Calculated properties

crystal  space group  system  functional  remark  highest optical phonon frequency at Γ [1/cm]
Fr2CuAgTiS4  C222  -  GGA-PBEsol  without LO-TO splitting  421
BeHgGeS4  I-4  -  SevenNet-0 (machine-learned potential)  without LO-TO splitting  504
InGa3NP2As  Pmm2  (001)-plane biaxial strain: -3%  r²SCAN  without LO-TO splitting  570
Zr4C2SbP  P-6m2  -  HSE  without LO-TO splitting  529
CuAuSn  I4/mmm  +1.5% biaxial strain in the (001) plane  GGA-PBEsol  without LO-TO splitting  183
HfAl2Mn3  P4/mmm  shear strain of +1.8% between the [100] and [001] directions  MACE-MPA-0 (machine-learned potential)  without LO-TO splitting  256
Al4Se3O2  C2/m  -  GGA-PBEsol  without LO-TO splitting  626
AuAsTe4  C2/m  -  MACE-MPA-0 (machine-learned potential)  without LO-TO splitting  143
In3GaBi4  P-4m2  -  LDA  without LO-TO splitting  179
Mn2FeNi  Pmm2  at 4 GPa  SG4  without LO-TO splitting  346
In4SbAs5  Imm2  at the lattice parameters of In4GaAs5  GGA-PBEsol  without LO-TO splitting  244
TiPt3  I4/mmm  -  r²SCAN  without LO-TO splitting  185
LuNiF6  R-3  at the lattice parameters of LuRhF6  r²SCAN  doubtful; without LO-TO splitting  589
Ga7As4Sb3  R3m  at 2 GPa  GGA-PBEsol  without LO-TO splitting  263
Mg2Cd4S3Se3  P2/m  -  SevenNet-0 (machine-learned potential)  without LO-TO splitting  264
Ca4LaB3O10  Cm  under 5 GPa  GGA-PBEsol  without LO-TO splitting  1350